Computed values

Sc2Zr4GeSe12 (No. 12) was studied in DFT (r2SCAN), where its volume equals 26.3 Å³ per atom.